First-principles data

According to r2SCAN meta-GGA, (111) cleavage with Sc replacing Ir atoms at the fracture plane in cubic Ir in Fm3̄m, cubic (3.91 Sc atoms/nm² (1 per 4 primitive in-plane cells), charge-neutral supercell, cleavage plane between atomic layers 2.22 Å apart, Sc in the crystal prior to cleavage) has a q_Bader(Sc) of 1.60 e, a shortest scandium-iridium distance of 2.718 angstrom and an out-of-plane expansion at the sheet of 0.09 angstrom.